First-principles data

Br9 Rb1 Ti2 [P2/c], rubidium vacancy; r2SCAN+rVV10 with HSE06 band edges (remark: further charges may be stable); no-phonon line energy for electron trapping by the defect in charge state 0: 1.93 eV; E_rel (e⁻ capture at q = 0): 0.86 eV; average phonon energy for electron capture in charge state 0: 22 meV; Huang–Rhys factor S (lower bound, electron capture, q = 0): 39.7; classical CC-diagram barrier to nonradiative electron trapping by a defect of charge 0: 0.33 eV; peak emission energy Eem for electron capture at charge 0 (if radiative): 1.07 eV
lammerite (Cu₃(AsO₄)₂) [P2₁/c], (100)-oriented surface, top layer Cu, then half a layer of O and O; r2SCAN meta-GGA; calculated surface band gap: 1.03 eV
Mg3 O11 Ta6 [P3̄m1], (011̄1)-oriented surface, top layer Ta₄O₅, then Mg, from the bulk band edges; HSE06 hybrid DFT; IP: 3.9 eV
Ba3 Na1 O6 Ta1 [R3̄c], titanium substitutional on tantalum; r2SCAN with HSE06 band edges; number of singly occupied orbitals in the +1 charge state: 0.00; number of singly occupied orbitals in the 0 charge state: 1; number of singly occupied orbitals in the -1 charge state: 0.00
Ag2 S3 Si1 [P2₁/c], silver vacancy hopping, ion charge: 1, path: the easiest; r2SCAN on a learned potential's paths; Em: 0.16 eV
VₓTi₁₋ₓTe₂ (x = 0.762) [C2/m], configurationally random alloy; r2SCAN+rVV10; average magnitude of the local Ti spin moment (atomic spheres): 0.10 Bohr magnetons; average magnitude of the local V spin moment (atomic spheres): 1.63 Bohr magnetons; average magnitude of the local Te spin moment (atomic spheres): 0.11 Bohr magnetons
As4 Be1 Si2 Zn1 [I4̄], lithium substitutional on beryllium, in the growth that favours it most; r2SCAN with HSE06 band edges; formation energy ΔEf with the Fermi level at the center of the bandgap: 0.24 eV
B4 Nb2 Ta1 [Immm], (011)-oriented surface, top layer half a layer of Ta, then Nb; r2SCAN meta-GGA; shift of the outer Ta atoms toward the vacuum, relative to the slab midplane: -0.21 Å
BaRhN [P42/mmc], (101) surface, ending in half a plane of Rh over Ba; r2SCAN meta-GGA; shift of the outer Rh atoms toward the vacuum, relative to the slab midplane: -0.21 Å
B2 Ca1 Li4 O6 [Pnnm], sodium substitutional on calcium, in the growth that favours it most; r2SCAN with HSE06 band edges (remark: further charges may be stable); formation energy ΔEf with the Fermi level at the center of the bandgap: -0.48 eV
Ge1 Pd5 Sc6 [Immm], (011)-oriented surface, top layer Sc, then Ge; r2SCAN meta-GGA; E_vac − EF: 3.3 eV
Mg1 O6 Sc2 Sn1 [R3], (112̄0)-oriented surface, top layer O, then 2 O; r2SCAN meta-GGA; surface energy γ̄ (mean of top and bottom surfaces): 1.61 J/m2; occupied surface-state energy referenced to the valence band top: 0.69 eV; offset of the empty surface band minimum below the bulk CBM: 0.63 eV; average tensile surface stress (τ11 + τ22)/2: 1.7 N/m
Ca2 Hf1 O4 [Pbam], neutral calcium vacancy, Ca-rich; r2SCAN meta-GGA; energy of formation: 9.4 eV
Bi1 Ti1 [P6₃/mmc], (101̄0)-oriented surface, top layer Bi, then 2 Ti; r2SCAN meta-GGA; site-projected magnetic moment of the outermost Ti atoms: 0.49 Bohr magnetons
Sr4Ga(CN2)N3 [P21/c], (010) surface, ending in half a plane of Sr over Sr; r2SCAN meta-GGA; offset of the empty surface band minimum below the bulk CBM: 1.07 eV; mean in-plane tensile surface stress: -0.1 N/m
Rb2KBiF6 [Fm-3m], (100) surface, ending in F over 2 Rb, from the bulk band edges; r2SCAN meta-GGA; IP: 6.0 eV
Be1 Mg1 O2 [Pna2₁], native beryllium interstitial; r2SCAN with HSE06 band edges (remark: further charges may be stable); ε(2+/+) − Ev: 5.41 eV; Ec − ε(2+/+): 1.14 eV; ε(+/0) − Ev: 5.65 eV; Ec − ε(+/0): 0.90 eV
zinc-blende BN, germanium substitutional on boron; HSE06 hybrid DFT (remark: further charges may be stable); ε(+/0) − Ev: 5.69 eV; Ec − ε(+/0): 0.11 eV
C₁₆H₁₂NiO₁₂ [P1̄], (102)-oriented surface, top layer H, then half a layer of H, O, O and CO₂; r2SCAN+rVV10; site-projected magnetic moment of the outermost Ni atoms: 1.68 Bohr magnetons
K1 O8 Pr1 S2 [P1̄], (010)-oriented surface, top layer O, then O and K, from the bulk band edges; HSE06 hybrid DFT (remark: 4f levels left out); electron affinity χ: 1.0 eV
Y(BH4)3 [Fm-3c], Si on B's site; r2SCAN with HSE06 band edges; zero-phonon line for hole capture in charge state 0: 4.71 eV; structural relaxation energy after a defect of charge 0 captures a hole: 1.83 eV; average phonon energy for hole capture in charge state 0: 106 meV; lower bound on the Huang–Rhys factor S for hole capture in charge state 0: 17.3; classical barrier ΔEb for non-radiative hole capture in the 0 charge state: 1.13 eV; luminescence band maximum for radiative capture of a hole by the defect with charge 0: 2.88 eV
B2 Ba1 F2 O6 Zn3 [P3̄], (011̄2)-oriented surface, top layer ZnO₂F, then O, from the bulk band edges; HSE06 hybrid DFT; IP: 7.9 eV
Ag1 Cd1 In1 S3 [Cm], sulfur vacancy, site 2a at 0.5 0 0.25; HSE06 hybrid DFT (remark: further charges may be stable); ε(2+/0) − Ev: 0.32 eV; Ec − ε(2+/0): 0.94 eV
Cd3BeTe4 [I-42m], Te on Cd's site, site 2a at 0 0 0; HSE06 hybrid DFT (remark: further charges may be stable); ε(2+/+) − Ev: 0.01 eV; Ec − ε(2+/+): 2.06 eV; ε(+/0) − Ev: 0.37 eV; Ec − ε(+/0): 1.70 eV; ε(0/2−) − Ev: 1.47 eV; Ec − ε(0/2−): 0.60 eV